Computed values

HSEsol gives the (001) α-PbCl2-type manganese(II) fluoride surface (13.7 Å thick film) (remark: not the ground state) an E_vac − E_CBM of 3.36 eV. rVV10 predicts that an ultrathin sheet of MoS₂Te₂W (P2/m) (layer number N = 1) (remark: doubtful) has an E_vac − E_CBM of 3.44 eV.